DFT results

According to ωB97M-V//ωB97X-D3(BJ), the gas-phase dissociation Si(OH)2(OMe) → Si(OH)2 + OCH3 (remark: not checked against measurements) has a bond dissociation energy at 0 K of 2.62 eV.
According to B2GP-PLYP-D3(BJ)//ωB97X-D3(BJ), the Te–I bond in gas-phase TeI (remark: not checked against measurements) has a bond dissociation energy at 0 K of 1.78 eV.
At the CCSD(T)//ωB97X-D3(BJ) level, the gas-phase dissociation GeOBr2 → GeOBr + Br (remark: not checked against measurements) shows a bond dissociation energy at 0 K of 2.76 eV.
According to PBE0-D3(BJ)//ωB97X-D3(BJ), the gas-phase dissociation SiOBr → SiO + Br (remark: not checked against measurements) has a bond dissociation energy at 0 K of 1.46 eV.